Calculated properties

According to r2SCAN, Rh4Al (No. 87) has a D(E) averaged from about 0.2 eV below to about 0.2 eV above EF of 0.943 states/eV per atom.
At the HSE06 level, a Ta3W4Mo(110) slab (No. 123) (11.3 Å film) shows a D(E) averaged from about 0.2 eV below to about 0.2 eV above EF of 0.515 states/eV per atom.
At the PBEsol level, a W7Ag(010) slab (No. 65) (6.6 Å film) shows a D(E) averaged from about 0.2 eV below to about 0.2 eV above EF of 0.840 states/eV per atom.
At the PBEsol level, a Ti4WCo3(110) slab (No. 123) (4.3 Å film) shows a D(E) averaged from about 0.2 eV below to about 0.2 eV above EF of 0.982 states/eV per atom.
According to PBEsol, NbIr (No. 123) has a D(E) averaged from about 0.2 eV below to about 0.2 eV above EF of 0.795 states/eV per atom and a Fermi velocity averaged over the Fermi surface of 6.319 10⁵ m/s.
At the HSE06 level, a MnRh2Al(110) slab (No. 225) (4.2 Å film) shows a D(E) averaged from about 0.2 eV below to about 0.2 eV above EF of 0.303 states/eV per atom and a largest atomic spin magnetic moment of 4.371 μ_B.
At the HSE12s level, the (100) surface of MgNiSn2 (Cmmm) (6.9 Å film) (remark: doubtful) shows a D(E) averaged from about 0.2 eV below to about 0.2 eV above EF of 0.529 states/eV per atom.
According to HSE06, a Nb3Al2(100) slab (No. 127) (10.4 Å film) has a D(E) averaged from about 0.2 eV below to about 0.2 eV above EF of 0.570 states/eV per atom.
According to r2SCAN+rVV10, a Sr3NiAu(010) slab (No. 12) (8.2 Å film) has a D(E) averaged from about 0.2 eV below to about 0.2 eV above EF of 0.709 states/eV per atom.
According to HSE06, a (110)-oriented film of CV2 (about 7 Å thick, with Ti for the outermost V) has a D(E) averaged from about 0.2 eV below to about 0.2 eV above EF of 0.532 states/eV per atom.
According to r2SCAN, a Hf3N2(10-11) slab (No. 167) (6.8 Å film) has a D(E) averaged from about 0.2 eV below to about 0.2 eV above EF of 0.555 states/eV per atom.
According to BEEF-vdW, a Ni3Sb2As2(010) slab (No. 14) (9.5 Å film) has a D(E) averaged from about 0.2 eV below to about 0.2 eV above EF of 0.566 states/eV per atom.
At the HSE06 level, a (10-11)-oriented film of AuAg4 (about 10 Å thick ({733} on the underlying cubic axes)) shows a D(E) averaged from about 0.2 eV below to about 0.2 eV above EF of 0.248 states/eV per atom.
According to HSE03, a TiTaNb2C3(11-20) slab (No. 160) (7.8 Å film) has a D(E) averaged from about 0.2 eV below to about 0.2 eV above EF of 0.438 states/eV per atom.
At the PBEsol level, a Hf5Fe4Pd(110) slab (No. 123) (8.7 Å film) shows a D(E) averaged from about 0.2 eV below to about 0.2 eV above EF of 0.918 states/eV per atom.
According to r2SCAN, Ca5Mg (No. 123) has a D(E) averaged from about 0.2 eV below to about 0.2 eV above EF of 1.052 states/eV per atom.
At the r2SCAN level, the (001) surface of RuIr (Pmma) (18.8 Å film) (remark: doubtful) shows a D(E) averaged from about 0.2 eV below to about 0.2 eV above EF of 1.038 states/eV per atom.
At the HSE12s level, a Sc3Au2Cu(110) slab (No. 123) (7.0 Å film) shows a D(E) averaged from about 0.2 eV below to about 0.2 eV above EF of 0.656 states/eV per atom.
According to PBEsol, a Ta2WMo(110) slab (No. 99) (9.0 Å film) has a D(E) averaged from about 0.2 eV below to about 0.2 eV above EF of 0.913 states/eV per atom.
According to r2SCAN, a RhCo5Ni2(100) slab (No. 59) (6.0 Å film) has a D(E) averaged from about 0.2 eV below to about 0.2 eV above EF of 0.657 states/eV per atom, a spin polarisation in the vicinity of the Fermi level of -65.00 % and a largest atomic spin magnetic moment of 2.044 μ_B.
According to PBEsol, a Nb2IrCo3(10-10) slab (No. 194) (12.3 Å film) has a D(E) averaged from about 0.2 eV below to about 0.2 eV above EF of 1.286 states/eV per atom.
According to r2SCAN+SOC, a HfRhAl(100) slab (No. 62) (12.6 Å film) has a D(E) averaged from about 0.2 eV below to about 0.2 eV above EF of 0.481 states/eV per atom.
At the HSE06 level, the (100) surface of LaPd6Te2 (I4mm) (8.2 Å film) shows a D(E) averaged from about 0.2 eV below to about 0.2 eV above EF of 0.432 states/eV per atom.
According to r2SCAN, an Ag2CuSnTe4(100) slab (No. 121) (12.2 Å film) has a D(E) averaged from about 0.2 eV below to about 0.2 eV above EF of 0.424 states/eV per atom.